Simulation summary

Q: What does r2SCAN give for the L12 Al3Sc(111) / 4 atomic planes of Mo2N (fcc metal with ordered N in half of its octahedral holes)(001) / L12 Al3Sc(111) junction (listed from the bottom up, matched at 3:5:3 surface cells, strained by up to 2.6%, close-packed rows parallel, the two leads twinned) (remark: an idealized interface)?
A: The net QTAIM charge per unit area of the lower Al3Sc is 3.9 e/nm², the net Bader charge per unit area of the Mo2N is -7.8 e/nm² and the Bader net charge per unit area, upper Al3Sc is 3.9 e/nm².